Rb$_2$SiH$_6$ (#225) was studied in AM05, where its effective mass of electrons equals 0.44 mₑ. Within PBEsol, YSi2TaS8 (I-4m2) (remark: doubtful) is found to have an effective mass of electrons of 0.31 mₑ. CaMgSe$_2$ (#63) was studied in r2SCAN, where its effective mass of electrons equals 0.32 mₑ. Mg$_6$S$_2$Te$_3$Se (#1) was studied in EV93, where its effective mass of electrons equals 0.24 mₑ. Li$_2$AcBSe$_3$S (#8) was studied in r2SCAN, where its effective mass of electrons equals 0.42 mₑ. Sr4N2HI (R-3m) was studied in PBEsol, where its effective mass of electrons equals 0.70 mₑ. Mg$_2$PtO$_4$ (#55) was studied in TASK, where its effective mass of electrons equals 0.95 mₑ. B2NP (P3m1) was studied in N12, where its effective mass of electrons equals 0.42 mₑ. Within BLYP, ScAuTe$_2$ (#166) is found to have an effective mass of electrons of 0.26 mₑ. Mg$_4$InGaP$_2$N$_8$ (#6) was studied in mBEEF, where its effective mass of electrons equals 0.31 mₑ. Cs2KOI (P4/mmm) was studied in HSE06, where its effective mass of electrons equals 0.38 mₑ. Within PBEsol, BaLi$_2$Se$_2$ (#139) (remark: doubtful) is found to have an effective mass of electrons of 0.45 mₑ. Be$_2$Sn$_2$PAs$_3$ (#5) was studied in LDA, where its effective mass of electrons equals 0.30 mₑ. MgHgTe$_2$ (#31) was studied in HISS, where its effective mass of electrons equals 0.11 mₑ. K$_2$OsO$_2$Br$_3$Cl (#42) was studied in r2SCAN+D3(BJ)-ATM (remark: doubtful), where its effective mass of electrons equals 0.86 mₑ. Sr$_4$CaS$_5$ (#139) was studied in SOGGA11 (remark: doubtful), where its effective mass of electrons equals 0.43 mₑ. Within PBEsol, Al7P5As2 (R3m) is found to have an effective mass of electrons of 0.32 mₑ. SrIn2Se4 (I422) was studied in BEEF-vdW, where its effective mass of electrons equals 0.22 mₑ. stannite-type Cu$_2$HgGeTe$_4$ was studied in HSE06 (remark: doubtful), where its effective mass of electrons equals 0.04 mₑ. Ba$_5$S$_4$Se (#12) was studied in HSE06 (remark: doubtful), where its effective mass of electrons equals 0.43 mₑ. CsBeSb (#187) was studied in LDA (VWN), where its effective mass of electrons equals 0.26 mₑ. Sc2In2Al3N7 (R3m) was studied in r2SCAN, where its effective mass of electrons equals 0.60 mₑ. BaSrAuSb (#216) was studied in WC, where its effective mass of electrons equals 0.15 mₑ. Al$_5$PAs$_3$Sb (#44) was studied in AK13 (remark: doubtful), where its effective mass of electrons equals 0.44 mₑ.